Calculated properties

amorphous In-Zn-O with In:Zn = 2:1, O atom (bonded to 4 In; to 3 In without the defect; 3.67 Å from the defect) at an O vacancy holding one H (charge -1; as H on metal; the missing O was bonded to 2 In and 2 Zn; nearest metals Zn at 2.1 Å, Zn at 2.2 Å, In at 2.5 Å, In at 2.5 Å and In at 3.2 Å) by LAK on r2SCAN geometries (remark: such values missed their lab check; a learned potential made the glass; the structure isn't a minimum in HSE06; it may ionize in a larger cell; metals trap two of the electrons, and in HSE06 such forms are almost never as stable as charge +1; includes a lasting rearrangement of the glass) -> C_Q (e²qQ/h) of ¹⁷O 2.65 MHz